Calculated properties

Formula & System & Functional & Remark & 0 K thermochemical threshold energy [eV] \\
\hline
SH⁺ + Si(SH)$_{3}$ + 2e⁻ fragmentation channel of gas-phase Si(SH)$_{4}$ under electron impact & - & r2SCAN-D4//ωB97X-D3(BJ) & not checked against measurements & 13.87 \\
dipolar dissociation (DD) channel e⁻ + La(NH$_{2}$)$_{3}$ → [NH$_{2}$]⁻ + [La(NH$_{2}$)$_{2}$]⁺ + e⁻ (gas phase) & - & r2SCAN-D4//ωB97X-D3(BJ) & not checked against measurements & 8.11 \\
the gas-phase ion-pair formation e⁻ + AsH2Me → AsH2⁻ + CH3⁺ + e⁻ & - & CCSD(T)//ωB97X-D3(BJ) & not checked against measurements & 11.20 \\
gas-phase dissociative electron attachment e⁻ + GeMe3(OMe) → GeMe2(OMe) + CH3⁻ & - & ωB97M-V//ωB97X-D3(BJ) & not checked against measurements & 3.36 \\
dissociative electron ionisation of an isolated InCl$_{2}$(OH) molecule into InCl(OH)⁺, atomic chlorine and 2 outgoing electrons & - & B2GP-PLYP-D3(BJ)//ωB97X-D3(BJ) & not checked against measurements & 11.58 \\
gas-phase electron-impact dissociative ionization MnBr$_{2}$ + e⁻ → Br⁺ + MnBr + 2e⁻ & - & CCSD(T)//ωB97X-D3(BJ) & not checked against measurements & 15.57 \\
the gas-phase dissociative electron attachment e⁻ + GeBr2I2 → GeBr2I⁻ + I & - & B2GP-PLYP-D3(BJ)//ωB97X-D3(BJ) & not checked against measurements & -1.35 \\
dissociative electron attachment to gas-phase Si(CF$_{3}$)$_{3}$ producing Si(CF$_{3}$)$_{2}$⁻ and CF$_{3}$ & - & ωB97M-V//ωB97X-D3(BJ) & not checked against measurements & -0.04 \\
gas-phase dissociative electron attachment e⁻ + W(CO)(NH3) → W(NH3)⁻ (as loosely held pieces) + CO & - & r2SCAN-D4//ωB97X-D3(BJ) & not checked against measurements & 1.61 \\
the gas-phase dissociative electron attachment e⁻ + guan → (CH3)2NC(N)NCH(CH3)2 + iPr⁻ & parent molecule: the neutral radical of the N,N'-diisopropyl-2-dimethylamidoguanidinato ligand & r2SCAN-D4//ωB97X-D3(BJ) & not checked against measurements & 3.16 \\
dissociative electron attachment to gas-phase WO(OH) yielding O⁻ and W(OH) & - & PBE0-D3(BJ)//ωB97X-D3(BJ) & not checked against measurements; a ground state's spin is unsure & 6.35 \\
gas-phase ion-pair formation e⁻ + Ru(allyl)Br(CO)3 → RuBr(CO)3⁻ + allyl⁺ + e⁻ & - & B2GP-PLYP-D3(BJ)//ωB97X-D3(BJ) & not checked against measurements & 7.60 \\
gas-phase dissociative electron attachment e⁻ + BH2(NHtBu) → BH2⁻ + NHtBu & - & ωB97M-V//ωB97X-D3(BJ) & not checked against measurements; a ground state's spin is unsure & 5.63 \\
dissociative electron ionisation of an isolated InBr$_{2}$ molecule into InBr⁺, atomic bromine and 2 outgoing electrons & - & r2SCAN-D4//ωB97X-D3(BJ) & not checked against measurements & 10.82 \\
dissociative electron attachment to gas-phase MoO$_{2}$ClBr yielding Cl⁻ and MoO$_{2}$Br & - & CCSD(T)//ωB97X-D3(BJ) & not checked against measurements; some of this molecule's thresholds have a large triples correction & 0.67 \\
gas-phase dissociative electron attachment e⁻ + SiCl2(OSiMe3) → SiCl(OSiMe3)⁻ + Cl & - & B2GP-PLYP-D3(BJ)//ωB97X-D3(BJ) & not checked against measurements & 2.29 \\
Cl atom elimination upon electron attachment to isolated BCl$_{2}$(NH$_{3}$) yielding BCl(NH$_{3}$)⁻ as fragments held weakly together & - & ωB97M-V//ωB97X-D3(BJ) & not checked against measurements & 4.35 \\
gas-phase dissociative ionization e⁻ + GaH2(NHMe) → GaH(NHMe) + H⁺ + 2 e⁻ & - & PBE0-D3(BJ)//ωB97X-D3(BJ) & not checked against measurements & 16.98 \\
gas-phase dissociative electron attachment e⁻ + Si(nPr)Cl3 → Si(nPr)Cl2⁻ + Cl & - & r2SCAN-D4//ωB97X-D3(BJ) & not checked against measurements & 2.68 \\
gas-phase dissociative electron attachment e⁻ + PCl2(SMe) → PCl(SMe)⁻ + Cl & - & CCSD(T)//ωB97X-D3(BJ) & not checked against measurements & 1.45 \\
F⁻ formation from gaseous SiF$_{2}$Br$_{2}$ by electron-induced ion-pair dissociation, leaving SiFBr$_{2}$⁺ & - & CCSD(T)//ωB97X-D3(BJ) & not checked against measurements & 11.22 \\
the gas-phase dissociative ionization e⁻ + SiH3(nBu) → SiH2(nBu) + H⁺ + 2 e⁻ & - & PBE0-D3(BJ)//ωB97X-D3(BJ) & not checked against measurements & 17.37 \\
gas-phase electron-impact dissociative ionization BClBr + e⁻ → Cl⁺ + BBr + 2e⁻ & - & B2GP-PLYP-D3(BJ)//ωB97X-D3(BJ) & not checked against measurements & 16.51 \\
dissociative attachment process e + ZnCl(OH) → Cl + Zn(OH)⁻ in the gas phase & - & PBE0-D3(BJ)//ωB97X-D3(BJ) & not checked against measurements & 2.94 \\
gas-phase dissociative electron attachment e⁻ + GeMe(vinyl) → GeMe + C2H3⁻ & - & ωB97M-V//ωB97X-D3(BJ) & not checked against measurements & 2.48 \\
gas-phase electron-impact dissociative ionization SiH(OSiH$_{3}$) + e⁻ → H⁺ + Si(OSiH$_{3}$) + 2e⁻ & - & PBE0-D3(BJ)//ωB97X-D3(BJ) & not checked against measurements & 16.62 \\
gas-phase dissociative ionization e⁻ + Nb(vinyl)F4 → Nb(vinyl)F3⁺ (rearranged) + F + 2 e⁻ & - & ωB97M-V//ωB97X-D3(BJ) & not checked against measurements & 12.72 \\
gas-phase dissociative electron attachment e⁻ + GeH3(NEtMe) → GeH3⁻ + NEtMe & - & PBE0-D3(BJ)//ωB97X-D3(BJ) & not checked against measurements & 1.26 \\
gas-phase dissociative electron attachment e⁻ + GeCl(OEt) → GeCl + OEt⁻ & - & r2SCAN-D4//ωB97X-D3(BJ) & not checked against measurements & 2.26 \\
gas-phase dissociative ionization e⁻ + tBuCOOH → CH3C(CH2)(CH3)C(O)OH⁺ (rearranged) + H + 2 e⁻ & parent molecule: pivalic acid & CCSD(T)//ωB97X-D3(BJ) & - & 11.21 \\
electron ionization of gaseous PdH with loss of a neutral hydrogen atom to leave Pd⁺ + 2e⁻ & - & ωB97M-V//ωB97X-D3(BJ) & not checked against measurements; includes a large, rough spin-orbit shift & 10.42 \\
gas-phase dissociative electron attachment e⁻ + EtSH → CH2CH2SH⁻ (as loosely held pieces) + H & parent molecule: ethanethiol & B2GP-PLYP-D3(BJ)//ωB97X-D3(BJ) & not checked against measurements & 2.18 \\